Computed values

the reaction Ru(acac)2(CO)2* → Ru(CH3C(O)CHC(CH2)O)(acac)(CO)2* + H* on Ru(0001) precovered with 1.3 acac per nm², 1.59 nm² cell, acac: acetylacetonate | r²SCAN+rVV10//rev-vdW-DF2 (remark: the same calculation in rev-vdW-DF2 missed its lab check on clean surfaces' barriers; the barrier may be too high, as the path starts above the reactants' lowest state; any barrier to entering the layer is left out) | transition-state energy relative to the gas-phase reactant: -3.12 eV
the reaction MoCl5* → MoCl4* + Cl* on Mo(110) precovered with 5.3 Cl per nm², 1.12 nm² cell | rev-vdW-DF2 (remark: this method missed its lab check on clean surfaces' barriers; the layer rearranges into a higher form than its reference, and a lower one may exist; the barrier may be too low, as DFT didn't follow the whole path) | transition-state energy relative to the gas-phase reactant: -4.35 eV
reaction Ir(EtCp)(chd)* → Ir(EtCp)* + chd* on Ir(111), chd: 1,3-cyclohexadiene | RPBE//rev-vdW-DF2 (remark: the path may rise further; only an estimate, as no saddle converged) | transition-state energy relative to the gas-phase reactant: 1.44 eV